DFT results

[r2SCAN] ScFe6Co6 (C2/m, monoclinic): largest site-resolved magnetic moment = 3.07 Bohr magnetons, Js = 2.02 T, unsigned degree of spin polarisation at EF = 8 %, energy of the lowest non-ferromagnetic order relative to the ferromagnetic state = 84 meV per magnetic atom
[r2SCAN] ZnCoSe2 (P3m1, trigonal): largest site-resolved magnetic moment = 2.34 Bohr magnetons, Js = 0.00 T, energy of the lowest non-ferromagnetic order relative to the ferromagnetic state = -107 meV per magnetic atom